r2SCAN+rVV10 predicts that the reaction Si-H* + Si3H8 → Si-SiH2(SiH3)* + SiH4 on Si(100)-2×1:H, with a single H on every dimer atom (1.18 nm² cell) has a length of the new Si-Si bond in the product of 2.34 Å.